{"compound": "Cd3 K2 P4 Sn1", "space_group": "Cm, monoclinic", "system": "(010) facet, thickness t = 4.3 Å", "method": "HISS", "remark": "doubtful: it includes the strain energy of another functional's geometry", "surface formation energy [J m-2]": 0.50}
{"compound": "Co1 Cu1 Ni1 Ti1", "space_group": "Pmmm, orthorhombic", "system": "Pt dopant on a Ni site (Pt_Ni), 1 in every 8 substituted", "method": "HSE06", "DOS near EF (about ±0.4 eV) [states/eV per atom]": 0.221}
{"compound": "Ag2 Ca4 Ga1 In1", "space_group": "R-3m, rhombohedral", "system": "(11-20) facet, thickness t = 13.0 Å", "method": "r2SCAN+SOC", "DOS near EF (about ±0.2 eV) [states/eV per atom]": 0.603}
{"compound": "BaWO4", "space_group": "C2/c", "system": "Ge substituting for O, 1 in 16", "method": "LDA", "remark": "doubtful: the cells may differ in a second way, such as a distortion that only some of them made, so their differences needn't come from the stated change", "calculated largest eigenvalue gap in the neighborhood of the Fermi level [eV]": 1.536, "calculated highest occupied to lowest unoccupied eigenvalue gap [eV]": 0.903}